Simulation summary

Formula  Symmetry  Case  Functional  Remark  Electron band mass [m_0]  observed
monoclinic CdCl₆Mg₂  C2/m  -  TASK  -  0.95  -
trigonal ordered CdS₀.₇₅Se₀.₂₅  P3m1  -  GGA-PBEsol  -  0.10  -
monoclinic AlNbO4  C2/m  -  GGA-PBEsol  doubtful  1.29  -
orthorhombic CaMgO₆Ti₂  Pmn2₁  -  r²SCAN  doubtful  1.26  -
cubic potassium tantalate  -  +1% biaxial strain in the (110) plane  LMBJ  -  0.55  KTaO3 (Pm-3m): electron mass 0.5 m_e (density-of-states, degenerate n-type, Schottky barrier tunnelling)
NaBaLaBr6  P3  -0.5% biaxial strain in the (0001) plane  GGA-PBEsol  doubtful  7.29  -
Cs3H2F  Immm  -  mTASK  doubtful  0.77  -
tetragonal AgIn₂LiSe₄  I4̄  +1% biaxial strain in the (100) plane  GLLB-SC  -  0.16  -